Formula, Space group, Theory, Density of states within about 0.4 eV of the Fermi level [states/eV per atom]
CaPd12Sn3, P4/mmm, rev-vdW-DF2, 0.561